First-principles data

GGA-PBEsol gives MoNb$_2$O$_6$ in P4$_2$/mnm, #136 an E$_{form}$ of -2.44 eV per atom. r²SCAN gives RhMn$_3$N in Pm$\bar{3}$m, #221 (remark: doubtful: a missing or small moment may come from starting with too little spin, or none) an E$_{form}$ of 0.12 eV per atom. r2SCAN+rVV10 predicts that AlZrHfN$_3$ in P3m1, #156 (remark: doubtful: it includes the strain energy of another functional's geometry) has an E$_{form}$ of -1.77 eV per atom. r²SCAN predicts that Nb$_2$TiHf$_2$N$_5$ in I4mm, #107 (remark: doubtful: it includes the strain energy of another functional's geometry) has an E$_{form}$ of -1.61 eV per atom. PET-OMAD-S (machine-learned potential) predicts that GaSc$_2$YN$_4$ in I4/mmm, #139 has an E$_{form}$ of -1.45 eV per atom. PET-MAD-S 1.6 (machine-learned potential) gives ZrSiC$_2$ in R3m, #160 an E$_{form}$ of -0.05 eV per atom. Experimentally, TaC (Fm-3m) has a formation enthalpy of -143.6 kJ/mol (298 K). GGA-PBEsol predicts that TaC in P6$_3$/mmc, #194 (starting model isostructural with NiAs) has an E$_{form}$ of -0.30 eV per atom. GGA-PBE gives Ni$_6$FeMn in Fm$\bar{3}$m, #225 (remark: doubtful: it includes the strain energy of another functional's geometry) an E$_{form}$ of -0.10 eV per atom. GGA-PBE predicts that ordered Hf$_{0.75}$Zr$_{0.25}$Se$_2$ in P$\bar{4}$2m, #111 has an E$_{form}$ of -1.07 eV per atom. DFT-LDA predicts that WSiC2 in Pm has an E$_{form}$ of 0.30 eV per atom. r²SCAN gives NiTiSi in F$\bar{4}$3m, #216 an E$_{form}$ of -0.82 eV per atom. DFT-LDA predicts that ordered Si$_{0.125}$Ge$_{0.875}$ in Amm2, #38 has an E$_{form}$ of 0.11 eV per atom. GGA-PBEsol gives NbHfSrBaO$_6$ in F$\bar{4}$3m, #216 an E$_{form}$ of -3.17 eV per atom. optB88-vdW gives SnInAg$_7$Au in Pm, #6 (remark: doubtful: it includes the strain energy of another functional's geometry) an E$_{form}$ of 0.07 eV per atom. DFT-LDA gives ordered WS$_{1.5}$Se$_{0.5}$ in P$\bar{6}$m2, #187 (ordered, space group P$\bar{6}$m2, 20% unlike pairs) (remark: doubtful: it includes the strain energy of another functional's geometry) an E$_{form}$ of -0.92 eV per atom. GGA-PBE predicts that VNiCa$_2$O$_6$ in P4/mmm, #123 has an E$_{form}$ of -2.22 eV per atom.